Computed values

At the PBE level, a sheet of Sc2Ge2Se5 (+2% biaxial strain in its plane) shows a mean electron effective mass of 0.17 electron masses.
At the r2SCAN+rVV10 level, ordered HTa₀.₅Nb₀.₅O₃ [R3̄] shows a mean electron effective mass of 0.56 electron masses.
According to GLLB-SC, ZrBr4 [P2/c] (+1.5% biaxial strain in the (001) plane) (remark: doubtful) has a mean electron effective mass of 2.73 electron masses.
At the SCAN level, ordered Sn₀.₅Ge₀.₅S₀.₅Te₀.₅ [R3m] (+3.38% shear, axes [11̄00] and [0001]) shows a mean electron effective mass of 0.16 electron masses.
At the LDA level, MgPbO2 [P4mm] shows a mean electron effective mass of 0.52 electron masses.
According to PBE, ordered Sn₀.₁₂₅Si₀.₈₇₅C [P3m1] has a mean electron effective mass of 0.39 electron masses.
According to PBEsol, ZrSi₂O₆ [C222] (pressure: 2 GPa) has a mean electron effective mass of 0.59 electron masses.
According to PBEsol, BaPbTi2O6 [Amm2] (-1.5% biaxial strain in the (001) plane) has a mean electron effective mass of 0.72 electron masses.
At the r2SCAN level, ZrGeO₄ [P2₁] shows a mean electron effective mass of 0.58 electron masses.
According to LAK, CdZn4O5 [I-4m2] (on the lattice of MgZn4O5) has a mean electron effective mass of 0.19 electron masses.
At the PBE+U level, V₂MnCoBi₂ [R3m] shows a mean electron effective mass of 1.29 electron masses.
According to mBJ, ordered Ba₀.₅Sr₀.₅ZrO₃ [Cmcm] (ε_biax = -0.8% in the (001) plane) has a mean electron effective mass of 0.68 electron masses.